First-principles data

At the GGA-PBEsol level, Al2AsP in R3m (1 + 1 superlattice) shows a volume of 21.7 Å³ per atom.

According to r²SCAN+rVV10, a 2D sheet of GeBiSbTe4 (remark: doubtful) has an electron affinity of 4.78 eV.

According to DFT-LDA, a sheet of MoSeTe (two layers, parallel, Se over Te) has a binding energy of the two layers of 0.090 J/m².

According to GGA-PBEsol, In3NAs2 in Imm2 has a volume of 23.2 Å³ per atom.

At the PET-OMat-S (machine-learned potential) level, CoPdBiAs in Pmm2 shows a volume of 18.5 Å³ per atom.

According to PBE+D3(BJ), a 2D sheet of Al2GeI2 (two layers, parallel, I over Ge) has a work function of 4.50 eV.

At the r²SCAN level, LaYGe4 in P6/mmm (2 + 2 superlattice) shows a calculated band gap of 0.00 eV.

According to PBE+D3(BJ), SnSSe in C2/m has a lattice constant a of 13.48 Å, a lattice constant b of 3.758 Å, a lattice constant c of 6.492 Å, a density of 5.280 g/cm³, a mean distance to the nearest neighbour of 2.629 Å and a β of the conventional cell of 118.5 °.